[DFT-r2SCAN] amorphous In-Ga-Zn-O (In:Ga:Zn = 1:3:6), O atom (bonded to 1 In and 3 Zn; 3.17 Å from the defect) at interstitial H (charge +1; as a hydroxyl; nearest metals Ga at 2.4 Å, Zn at 2.6 Å, Zn at 2.6 Å, Ga at 2.8 Å and Zn at 3.1 Å) (remark: such values missed their lab check; a learned potential made the glass; the sign means little, as η is near 1): C_Q(¹⁷O) = 1.60 MHz, EFG tensor asymmetry = 0.93
[LAK on r2SCAN geometries] amorphous Ga-Zn oxide (Ga:Zn = 5:1), O atom (bonded to 3 Ga; to 4 Ga without the defect; 2.95 Å from the defect) at an O vacancy (charge +2; the missing O was bonded to 3 Ga; nearest metals Ga at 2.3 Å, Ga at 2.3 Å, Ga at 2.9 Å, Ga at 3.0 Å and Zn at 3.3 Å) (remark: such values missed their lab check; a learned potential made the glass; includes a lasting rearrangement of the glass): C_Q(¹⁷O) = 5.27 MHz
[DFT-r2SCAN] amorphous In-Ga-Zn-O (In:Ga:Zn = 2:3:1), O atom (bonded to 3 In; 3.73 Å from the defect) at interstitial H (charge +1; as a hydroxyl; nearest metals Ga at 2.3 Å, In at 2.6 Å, In at 2.7 Å, In at 2.9 Å and In at 2.9 Å) (remark: such values missed their lab check; a learned potential made the glass): C_Q(¹⁷O) = 5.71 MHz, EFG tensor asymmetry = 0.46
[HSE06 on r2SCAN geometries] amorphous In-Ga-Zn-O (In:Ga:Zn = 4:2:3), O atom (bonded to 2 In, 1 Ga and 1 Zn; 3.98 Å from the defect) at an O vacancy (charge 0; the missing O was bonded to 2 In and 1 Zn; nearest metals In at 1.8 Å, Zn at 2.0 Å, In at 2.1 Å, In at 3.5 Å and Ga at 3.5 Å) (remark: such values missed their lab check; a learned potential made the glass; the sign means little, as η is near 1): C_Q(¹⁷O) = -1.96 MHz
[DFT-r2SCAN] amorphous oxide of In and Zn in the atomic ratio 5:1, O atom (bonded to 3 In at 2.03 to 2.12 Å), quenched sample no. 7, free of defects (remark: such values missed their lab check; a learned potential made the glass): C_Q(¹⁷O) = 4.77 MHz, EFG tensor asymmetry = 0.55
[HSE06 on r2SCAN geometries] amorphous oxide of In and Zn in the atomic ratio 2:1, O atom (bonded to 3 In and 1 Zn; 3.86 Å from the defect) at interstitial H (charge -1; as H on metal; nearest metals In at 1.8 Å, In at 1.8 Å, In at 3.2 Å, In at 3.5 Å and In at 3.6 Å) (remark: such values missed their lab check; a learned potential made the glass; usually not the lowest form at this charge; includes a lasting rearrangement of the glass): C_Q(¹⁷O) = 2.10 MHz
[HSE06 on r2SCAN geometries] amorphous In-Ga-Zn-O (In:Ga:Zn = 1:1:2), O atom (bonded to 1 In and 2 Ga; 2.94 Å from the defect) at an O vacancy holding two H (charge +2; as one H on metal and a hydroxyl; the missing O was bonded to 1 Ga and 2 Zn; nearest metals Ga at 1.9 Å, Zn at 2.0 Å, Zn at 2.5 Å, Ga at 3.3 Å and Zn at 3.4 Å) (remark: such values missed their lab check; a learned potential made the glass): C_Q(¹⁷O) = 6.36 MHz
[HSE06 on r2SCAN geometries] amorphous oxide of In and Ga in the atomic ratio 1:5, O atom (bonded to 3 Ga at 1.87 to 1.98 Å), quenched sample no. 5, free of defects (remark: such values missed their lab check; a learned potential made the glass): C_Q(¹⁷O) = 6.83 MHz
[DFT-r2SCAN] amorphous In-Ga-Zn-O (In:Ga:Zn = 1:4:1), O atom (bonded to 2 In, 1 Ga and 1 Zn; 3.15 Å from the defect) at interstitial H (charge -1; as a hydroxyl; nearest metals Ga at 2.4 Å, Ga at 2.6 Å, Zn at 2.7 Å, Ga at 2.8 Å and In at 3.0 Å) (remark: such values missed their lab check; a learned potential made the glass; it may ionize in a larger cell; metals trap two of the electrons, and in HSE06 such forms are almost never as stable as charge +1): C_Q(¹⁷O) = -3.31 MHz, EFG tensor asymmetry = 0.85
[HSE06 on r2SCAN geometries] amorphous oxide of In and Zn in the atomic ratio 1:2, O atom (bonded to 1 In and 3 Zn at 1.90 to 2.11 Å), quenched sample no. 3, free of defects (remark: such values missed their lab check; a learned potential made the glass; the sign means little, as η is near 1): C_Q(¹⁷O) = -2.73 MHz
[LAK on r2SCAN geometries] amorphous-phase In2O3, O atom (bonded to 4 In; 2.87 Å from the defect) at an O vacancy holding one H (charge +1; as H on metal; the missing O was bonded to 4 In; nearest metals In at 1.9 Å, In at 2.2 Å, In at 2.2 Å, In at 2.7 Å and In at 3.4 Å) (remark: such values missed their lab check; a learned potential made the glass; the sign means little, as η is near 1): C_Q(¹⁷O) = -1.73 MHz
[DFT-r2SCAN] amorphous oxide of In and Ga in the atomic ratio 2:1, O atom (bonded to 2 In and 1 Ga; 3.08 Å from the defect) at interstitial H (charge -1; as a hydroxyl; nearest metals Ga at 2.4 Å, In at 2.6 Å, Ga at 2.8 Å, In at 3.0 Å and In at 3.1 Å) (remark: such values missed their lab check; a learned potential made the glass; metals trap two of the electrons, and in HSE06 such forms are almost never as stable as charge +1): C_Q(¹⁷O) = 5.66 MHz, EFG tensor asymmetry = 0.82
[DFT-r2SCAN] amorphous In-Ga-Zn oxide (In:Ga:Zn = 1:1:4), O atom (bonded to 1 In, 1 Ga and 2 Zn at 1.88 to 2.35 Å), defect-free, quenched sample 6 (remark: such values missed their lab check; a learned potential made the glass; the sign means little, as η is near 1): C_Q(¹⁷O) = 3.01 MHz, EFG tensor asymmetry = 0.94
[HSE06 on r2SCAN geometries] amorphous oxide of In and Ga in the atomic ratio 1:2, O atom (bonded to 1 In and 2 Ga at 1.87 to 2.18 Å), quenched sample no. 5, free of defects (remark: such values missed their lab check; a learned potential made the glass): C_Q(¹⁷O) = 5.11 MHz
[DFT-r2SCAN] amorphous oxide of In and Zn in the atomic ratio 1:1, O atom (bonded to 1 In and 3 Zn; 3.20 Å from the defect) at an O vacancy holding one H (charge +1; as H on metal; the missing O was bonded to 1 In and 2 Zn; nearest metals Zn at 1.8 Å, In at 2.1 Å, Zn at 2.4 Å, Zn at 3.4 Å and Zn at 3.5 Å) (remark: such values missed their lab check; a learned potential made the glass; the structure isn't a minimum in HSE06): C_Q(¹⁷O) = 2.60 MHz, EFG tensor asymmetry = 0.33
[LAK on r2SCAN geometries] amorphous oxide of Ga and Zn in the atomic ratio 2:1, O atom (bonded to 3 Ga; 2.34 Å from the defect) at interstitial H (charge +1; as a hydroxyl; nearest metals Zn at 2.4 Å, Zn at 2.5 Å, Ga at 2.6 Å, Zn at 2.7 Å and Ga at 3.0 Å) (remark: such values missed their lab check; a learned potential made the glass; includes a lasting rearrangement of the glass): C_Q(¹⁷O) = 5.88 MHz
[HSE06 on r2SCAN geometries] amorphous Ga2O3, O atom (bonded to 3 Ga at 1.81 to 2.03 Å), defect-free, quenched sample 7 (remark: such values missed their lab check; a learned potential made the glass): C_Q(¹⁷O) = 6.29 MHz
[DFT-r2SCAN] amorphous In-Ga-Zn oxide (In:Ga:Zn = 10:1:1), O atom (bonded to 3 In and 1 Zn; 3.30 Å from the defect) at interstitial H (charge +1; as a hydroxyl; nearest metals Zn at 2.5 Å, In at 2.7 Å, In at 2.8 Å, In at 2.8 Å and In at 3.4 Å) (remark: such values missed their lab check; a learned potential made the glass): C_Q(¹⁷O) = 2.36 MHz, EFG tensor asymmetry = 0.74
[HSE06 on r2SCAN geometries] amorphous oxide of In and Ga in the atomic ratio 1:1, O atom (bonded to 3 Ga at 1.86 to 1.97 Å), quenched sample no. 6, free of defects (remark: such values missed their lab check; a learned potential made the glass): C_Q(¹⁷O) = 5.41 MHz
[HSE06 on r2SCAN geometries] amorphous oxide of Ga and Zn in the atomic ratio 1:1, O atom (bonded to 2 Ga and 1 Zn at 1.87 to 1.95 Å), quenched sample no. 7, free of defects (remark: such values missed their lab check; a learned potential made the glass): C_Q(¹⁷O) = 5.62 MHz
[HSE06 on r2SCAN geometries] amorphous In-Ga-Zn-O (In:Ga:Zn = 1:2:1), O atom (bonded to 1 In and 2 Ga; 3.32 Å from the defect) at an O vacancy (charge +2; the missing O was bonded to 1 In, 2 Ga and 1 Zn; nearest metals In at 2.2 Å, Ga at 2.3 Å, Ga at 2.3 Å, Zn at 2.4 Å and Ga at 3.2 Å) (remark: such values missed their lab check; a learned potential made the glass; includes a lasting rearrangement of the glass; the sign means little, as η is near 1): C_Q(¹⁷O) = 3.92 MHz
[LAK on r2SCAN geometries] amorphous In-Ga-Zn-O (In:Ga:Zn = 2:1:3), O atom (bonded to 1 In, 1 Ga and 2 Zn; 3.59 Å from the defect) at interstitial H (charge -1; as H on metal; nearest metals In at 1.8 Å, Ga at 1.9 Å, Zn at 2.5 Å, Zn at 3.2 Å and In at 3.3 Å) (remark: such values missed their lab check; a learned potential made the glass; usually not the lowest form at this charge; includes a lasting rearrangement of the glass): C_Q(¹⁷O) = 3.20 MHz
[HSE06 on r2SCAN geometries] amorphous In-Ga-Zn oxide (In:Ga:Zn = 3:1:2), O atom (bonded to 3 In and 1 Zn; 2.62 Å from the defect) at an O vacancy holding two H (charge +2; as one H on metal and a hydroxyl; the missing O was bonded to 4 In; nearest metals In at 2.1 Å, In at 2.3 Å, In at 2.3 Å, In at 2.6 Å and Ga at 3.5 Å) (remark: such values missed their lab check; a learned potential made the glass): C_Q(¹⁷O) = -3.18 MHz
[DFT-r2SCAN] amorphous oxide of In and Ga in the atomic ratio 3:1, O atom (bonded to 4 In at 2.07 to 2.35 Å), quenched sample no. 7, free of defects (remark: such values missed their lab check; a learned potential made the glass): C_Q(¹⁷O) = 1.96 MHz, EFG tensor asymmetry = 0.34